Computed values

Formula; Space group; System; Functional; Remark; Result
Cs2 I4 O11; #14; Ho_Cs defect, Wyckoff position 4e at (0.37, 0.25, 0.43), chemical potentials fixed by the host's decomposition products; r2SCAN with HSE06 band edges; further charges may be stable; "formation energy at the VBM for charge state +2 -0.10 eV; formation energy at the VBM for charge state +1 2.65 eV; formation energy at the VBM for charge state 0 4.71 eV"
Bi2O3; P-421c; O vacancy, site 8e at 0.18 0.21 0.55, in the growth that favours it most; r2SCAN with HSE06 band edges; further charges may be stable; "formation energy at the VBM for charge state +2 -3.79 eV; formation energy at the VBM for charge state 0 1.34 eV"